[r2SCAN+rVV10] single S atom on freestanding pristine 1L h-BN, TS geometry for crossing the membrane (remark: bonds of the sheet break open): distance from the sheet's mid-plane = 1.27 Å, Bader charge of S = -0.46 e, magnetic moment in the PAW sphere of S = 0.00 μB, shortest distance from the guest S to the sheet's B = 1.76 Å, shortest distance from the guest S to the sheet's N = 1.87 Å, largest displacement of an atom of the sheet = 2.21 Å
[HSE06 on r2SCAN geometries] amorphous InGaZnO4 of low density (4.75 g/cm³), O atom (bonded to 1 Ga and 2 Zn; 2.78 Å from the defect) at an O vacancy (charge 0; the missing O was bonded to 1 In and 3 Zn; nearest metals Zn at 1.6 Å, In at 1.6 Å, Zn at 2.3 Å, Zn at 3.0 Å and Zn at 3.1 Å) (remark: such values missed their lab check; a learned potential made the glass; includes a lasting rearrangement of the glass): quadrupole coupling C_Q of ¹⁷O = 5.83 MHz
[r2SCAN+rVV10//rev-vdW-DF2] SiF₃N(CH₃)₂ adsorbed on the Co/Si termination of CoSi(100) (remark: the same calculation in rev-vdW-DF2 missed its lab check on binding energies; the slab's lower magnetic state isn't used): harmonic free energy of adsorption at 10 Pa (200 °C) = 0.34 eV, harmonic free energy of adsorption at 10 Pa (300 °C) = 0.62 eV, harmonic free energy of adsorption at 10 Pa (400 °C) = 0.90 eV
[r2SCAN meta-GGA] clean Al-terminated NiAl(100) surface (CsCl-type structure), surface cell area 131 Å²: relaxation of the top interlayer spacing (negative if it contracts) = -7.1 %
[RPBE//r2SCAN+rVV10] fluorinated α-Al₂O₃(0001), θ(F) = 15.3 nm⁻², ligand transfer F* + SiCl4 → Cl* + SiFCl3, which hands Cl to a top Al atom (originally bonded to 3 O and 3 F), A = 1.37 nm² per surface cell (remark: not checked against measurements): adsorption energy before reaction (negative if bound) = 0.19 eV, reaction energy (from the separated reactants to the separated products, in the surface's lowest form found) = 0.83 eV
[r2SCAN+rVV10] bulk SnF4 (I4/mmm), etch reaction SnF4(s) + 3 CH3SH(g) → SnF(SCH3)3(g) + 3 HF(g): overall reaction energy per atom removed = 1.56 eV
[optB88-vdW//r2SCAN+rVV10] bare molybdenum(110), reaction Ru(EtCp)2 → Ru(EtCp)* + EtCp* (Ru(EtCp)2 = bis(ethylcyclopentadienyl)ruthenium) at a full inhibitor layer of butanethiol (bound by BuSH → C4H9S* + ½ H2; 5.9 per nm²), less one molecule per cell,, slab cell with a surface area of 1.54 nm² (remark: not checked against measurements; a product has no bond to the surface, and might desorb; the inhibitors move aside, over an unknown barrier): reaction energy (from the separated reactants to the adsorbed products) = 0.46 eV
[HSE06 hybrid DFT] H interstitial near the amorphous HfO₂/amorphous InGa₃Zn₂O₈ interface, depth of 0.2 Å in amorphous InGa₃Zn₂O₈ from interface 1, 1 O neighbor(s) in charge state +1, 1 Hf and 1 Zn neighbor(s) in charge state -1 (remark: one site in one model; this method missed its lab check): isotropic H-1 hyperfine coupling of the atom with the most spin (charge state 0) = 1235.2 MHz
[r2SCAN+rVV10] an SnS-type monolayer of GeS, at +1% biaxial strain, uniform polarization reversal at fixed lattice (remark: not checked against measurements): switching barrier = 619.11 meV per 4-atom cell
[DLPNO-CCSD(T)/CBS//B3LYP-D4 plus ωB97M-V/SMD solvation] conversion of H₂O₂ and Ga(OH)₂(NH₂)(H₂O) to Ga(OH)₂(ONH₂)(H₂O) and H₂O in an aqueous medium, pure water as a continuum only, non-dissociated solutes at 1 mol/L (remark: checked against only a few measurements): Gibbs energy of reaction at 25 °C = -76.9 kJ/mol
[rev-vdW-DF2] Si₃H₈* → SiH₃SiH₂SiH₂* + H* on the Si-terminated (10-11) surface of hexagonal MoSi₂ (remark: the saddle has no imaginary mode on a rigid slab; the saddle is mainly another motion than the bond's breaking): Si-H distance in the transition state (breaking bond) = 1.53 Å, net Bader charge on the adsorbate in the transition state = -0.01 e, zero-point correction to the forward barrier = -0.02 eV
[PBE0-D3(BJ)//ωB97X-D3(BJ)] dissociative attachment process e + AsO₂(OH) → O + AsO(OH)⁻ in the gas phase (remark: not checked against measurements): thermochemical threshold energy at 0 K = 1.82 eV